NaTi2O2 (R-3m) / r²SCAN / ρ: 4.19 g cm⁻³ / energy relative to the most stable decomposition products: 15 meV/atom / cohesion energy: 5.45 eV/atom / N(E_F): 0.37 per eV per atom
LuFe4Hf3O12 (P1, no. 1) / r2SCAN+U / enthalpy of formation: -2.84 eV/atom
AgNiF3 (Cmcm) / r2SCAN+U / largest local moment: 1.74 Bohr magnetons / magnetic polarization J: 0.00 T / E(lowest non-FM order) − E(FM): -13.7 meV per magnetic atom
Ni2PtP6 (P21/c, no. 14) / HSE / theoretical electronic band gap: 0.00 eV
Th6GaGe2 (I4/mcm) / r²SCAN / net spin moment: 0.00 Bohr magnetons per atom
Ag2NiO2 (C2/m, no. 12) / GGA-PBE / ρ: 8.16 g cm⁻³ / energy relative to the most stable decomposition products: 47 meV/atom / cohesion energy: 3.63 eV/atom / N(E_F): 0.40 per eV per atom
cubic perovskite BaSnO3 / r2SCAN+rVV10 / enthalpy of formation: -2.56 eV/atom
MnCoGe2 (P21, no. 4) / r²SCAN / enthalpy of formation: -0.01 eV/atom
NaCu6As2Se (Cm, no. 8) / r²SCAN / average volume per atom: 17.2 Å^3/atom
CuBe2BS4 (Pmn21) / GGA-PBE / average volume per atom: 14.4 Å^3/atom
BeCO3 (P3121, no. 152) / r²SCAN / ε_elec from r2SCAN: 2.67
2H-WTe2 (P63/mmc) / r2SCAN+D4 / average volume per atom: 25.9 Å^3/atom
BaPtSbH (P3m1, no. 156) / GGA-PBEsol / average volume per atom: 22.1 Å^3/atom
CaRhIn (Pnma, no. 62) / GGA-PBE / average volume per atom: 22.3 Å^3/atom
NaRe2O6 (Fm-3m, no. 225) / r²SCAN / net spin moment: 0.00 Bohr magnetons per atom
Co4BP (P-6, no. 174) / r²SCAN / theoretical electronic band gap: 0.00 eV
La2EuO2F4 (P-3m1) / r²SCAN / average volume per atom: 16.1 Å^3/atom
NaClO4 (F-43m) / GGA-PBE / ρ: 1.97 g cm⁻³ / energy relative to the most stable decomposition products: 172 meV/atom / cohesion energy: 2.95 eV/atom [measured: NaClO4 (Cmcm): density = 2.499 g/cm³, cohesive energy = 2.818 eV per atom]
ordered K0.5Li0.5F (P41212, no. 92) / r²SCAN / ρ: 2.45 g cm⁻³ / cohesion energy: 4.04 eV/atom
ordered K0.25Na0.75MgF3 (Im-3, no. 204) / r²SCAN / average volume per atom: 11.6 Å^3/atom
RbVCl3 (P63/mmc) / r²SCAN / ρ: 3.12 g cm⁻³ / energy relative to the most stable decomposition products: -44 meV/atom / cohesion energy: 3.85 eV/atom
BiCmCl6 (P-3, no. 147) / r2SCAN+rVV10 / average volume per atom: 24.8 Å^3/atom
NaFeO3 (Pm-3m, no. 221) / r2SCAN+U / net spin moment: 0.87 Bohr magnetons per atom
KSrNbTcO6 (P4mm, no. 99) / r²SCAN / net spin moment: 0.00 Bohr magnetons per atom
Na2TlBi (Fm-3m, no. 225), temperature: 300, doping: 20 / r2SCAN with spin-orbit coupling / electron conductivity effective mass m*_c (n = 10²⁰ cm⁻³, T = 300 K): 0.11 m0 / conductivity effective mass at a hole concentration of 10²⁰ cm⁻³ and 300 K: 0.12 m0
PaOsP (P-3m1, no. 164) / r²SCAN / net spin moment: 0.00 Bohr magnetons per atom
LaRh3ZnSi (P-6m2, no. 187), element: La / r2SCAN, harmonic / r2SCAN-calculated lowest optical vibrational frequency at Γ (minus sign for imaginary modes): 47 cm^-1 / highest Γ-point phonon frequency without LO-TO splitting (r2SCAN): 372 cm^-1 / minimum r2SCAN phonon frequency at cell-doubling zone-boundary points (negative if imaginary): -17 cm^-1 / r2SCAN imaginary soft-mode frequency (most negative value, 0 if none): -17 cm^-1 / maximum phonon wavenumber at the r2SCAN level: 402 cm^-1
AgCrF5 (C2/c, no. 15) / r2SCAN+U / largest local moment: 2.30 Bohr magnetons / magnetic polarization J: 0.24 T / E(lowest non-FM order) − E(FM): 29 meV per magnetic atom
Cu3VO4 (I-42m, no. 121) / DD-RSH-CAM with spin-orbit coupling / theoretical DD-RSH-CAM minimum direct gap minus fundamental gap: 0.24 eV
CsInBr3 (I4/m, no. 87) / mBJ / theoretical TB-mBJ bandgap: 1.14 eV
Na3In3Te2Se4 (R3m, no. 160) / r²SCAN / net spin moment: 0.00 Bohr magnetons per atom
BaThBr6 (R-3, no. 148) / HSE / theoretical smallest direct gap: 5.49 eV